Computed values

Within LDA, monoclinic aluminum niobate (C2/m) (biaxial ε∥ = -1%, (001) plane) is found to have a calculated energy band gap of 3.43 eV.
tetragonal MgNb₂Ti (P4/mmm) was studied in HSE06, where its calculated energy band gap equals 0.00 eV.